Calculated properties

Compound, Space group, Method, Width of the hyperbolic region [eV], Average interband contribution to Im(ε) in the 800–2500 nm range
Ag1 Ca4 In3, P4/mmm, DFT (r2SCAN), 0.00, 20
Ag1 Ba1 Cu1, P6̄m2, DFT (r2SCAN), 0.00, 22
S2 Ta1, C2/m, r2SCAN+rVV10, 0.43, 13
Ca1 Mg4 Y3, P4/mmm, DFT (r2SCAN), 0.00, 24
Co3 P1 Ta2, P6₃/mmc, DFT (r2SCAN), 0.00, 50
Mn3Co5, Cmmm, DFT (r2SCAN), 0.00, 38
SrAu2ZnSi, I-4m2, DFT (r2SCAN), 0.00, 27
In4 Mg3 Ni2, C2/m, DFT (r2SCAN), 0.00, 47